Calculations on NaBaTiTaO$_6$ in R3m with r²SCAN yield a magnetic moment of 0.00 Bohr magnetons per atom.
Calculations on Ni$_7$O$_8$ in Fm$\bar{3}$m with r2SCANh yield a magnetic moment of 0.00 Bohr magnetons per atom.
Calculations on LiMgB2 in R3m with r²SCAN yield a magnetic moment of 0.00 Bohr magnetons per atom.
With r²SCAN, we obtain for PbZn$_2$Pt$_2$O$_8$ in Pnnm a magnetic moment of 0.00 Bohr magnetons per atom.
With r2SCAN+U, we obtain for SmMoO$_3$ in R$\bar{3}$ (remark: 4f moments left out) a magnetic moment of 0.00 Bohr magnetons per atom.
Calculations on Cs$_3$As$_9$P$_2$ in Pbcn with r2SCAN+rVV10 yield a magnetic moment of 0.00 Bohr magnetons per atom.
Calculations on Ti9Ge7 in I-42m with r²SCAN yield a magnetic moment of 0.00 Bohr magnetons per atom.
Calculations on SrLaTiN3 in C2/c with HSEsol yield a magnetic moment of 0.00 Bohr magnetons per atom.
Calculations on TiCoB in Pnma with r²SCAN yield a magnetic moment of 0.00 Bohr magnetons per atom.
With r²SCAN, we obtain for YReB2 in Pnma a magnetic moment of 0.00 Bohr magnetons per atom.
With r²SCAN, we obtain for Ti$_3$Sn$_7$O$_{20}$ in Cmmm a magnetic moment of 0.00 Bohr magnetons per atom.
With r²SCAN, we obtain for YZnGe in P63/mmc a magnetic moment of 0.00 Bohr magnetons per atom.
With r²SCAN, we obtain for Si$_{13}$C$_{12}$N in R3 a magnetic moment of 0.00 Bohr magnetons per atom.
Calculations on Ba4Al2O7 in P63/mmc with PBEsol yield a magnetic moment of 0.00 Bohr magnetons per atom.
Calculations on SrCu$_2$Sn$_2$Te$_4$ in Cm with r2SCAN+rVV10 yield a magnetic moment of 0.00 Bohr magnetons per atom.
With r²SCAN, we obtain for HfMo in Pm$\bar{3}$m a magnetic moment of 0.00 Bohr magnetons per atom.